When Fe₂LaGe₂ (I4/mmm) (+1.6% uniaxial deformation along [100], cell otherwise fixed) is calculated with TASK, the D(E) averaged from about 0.2 eV below to about 0.2 eV above EF is 0.631 states/eV per atom.
In experiments on Sb2Te3 (trigonal, R-3m), the hole mass is 0.34 m_e (density-of-states). We ran PBEsol on Sb₂Te₃ (Fdd2) (remark: doubtful: the gap is so narrow that the bands may be inverted) and found that its orientationally averaged effective hole mass (harmonic average) is 0.138 m₀.
We ran MACE-MPA-0 (machine-learned potential) on ZnPt₂LaSi₂ (P-3m1) and found that its lowest zone-centre optic mode frequency (negative when imaginary) is 60.99 1/cm.
We ran M06-SX on MgZn4SeTe4 (Imm2) (+2.4% uniaxial strain along [001]) and found that its calculated band gap is 2.3 eV.
When ZnBaO₂ (P3₁21) is calculated with r²SCAN, the static dielectric constant ε0 is 14.
When La₂Ge₂Se (R-3m) (at 4 gigapascals) is calculated with LDA, the D(E) averaged from about 0.2 eV below to about 0.2 eV above EF is 0.342 states/eV per atom.
When ordered Zr₀.₅Ti₀.₅CoCuIn (P-4m2) (ε_biax = +1.6% in the (110) plane, all other strains zero) is calculated with HSE12s+SOC, the calculated band gap is 0.0 eV.
We ran PBEsol on RuPt3 (Pm-3m) and found that its intrinsic resistivity at 300 K is 9 uOhm cm.
We ran PET-OMat-S (machine-learned potential) on Ti2HfBi (P4/mmm) and found that its ΔEf is -0.1 eV/atom.
When InRbO₂ (R-3m) is calculated with CAM-B3LYP, the calculated band gap is 6.6 eV.
We ran AM05 on Tl2SbBi (I-42d) (remark: doubtful: it includes the strain energy of another functional's geometry) and found that its ΔEf is 0.2 eV/atom.
When Cu3AgCl4 (I-42m) (+1.6% biaxial strain in the (001) plane) is calculated with r²SCAN, the lowest zone-centre optic mode frequency (negative when imaginary) is 17.10 1/cm.
When Au₂KPSe₄ (I222) (at 4.5 gigapascals) is calculated with evGW0@r2SCAN, the calculated band gap is 1.1 eV.
We ran PBEsol on RuSrP (P4/nmm) and found that its average volume per atom is 23 Å^3/atom.
When ZnNbHfC (P-3m1) is calculated with HSE06, the calculated band gap is 0.0 eV.
When MnNi2Al (Fm-3m) is calculated with TM, the average volume per atom is 12 Å^3/atom.
We ran WC on NbLaO₄ (I4₁/amd) and found that its ΔEf is -3.2 eV/atom.
We ran r²SCAN on ordered In₀.₅Ga₀.₅N (R3m) (at 4 gigapascals) and found that its average volume per atom is 13 Å^3/atom.
We ran MACE-MPA-0 (machine-learned potential) on YHfIr2Al (I-4m2) and found that its ΔEf is -0.9 eV/atom.
We ran HSE06 on ordered Sn₀.₂₅Si₀.₂₅Ge₀.₅ (Pmc2₁) and found that its calculated direct band gap is 0.344 eV.
We ran HSE06 on ordered In₀.₇₅Al₀.₂₅P₀.₅As₀.₅ (Amm2) (under uniaxial strain of +1% in the [001] direction) and found that its longest P–X distance (X = first-shell neighbor) is 2.595 angstrom and its ⟨ε⊥⟩ is -0.337 %.
When GaV₄C₂P (P-6m2) is calculated with HSE06, the average volume per atom is 11 Å^3/atom.
Experiment gives AuNb3 (Pm-3n) a band gap of 0 eV (A15, a metal, no gap). When AuNb₃ (Pm-3n) is calculated with TM, the calculated band gap is 0.0 eV.
We ran BEEF-vdW on Zn₂Pt₂YSr (P-3m1) and found that its ΔEf is -0.8 eV/atom.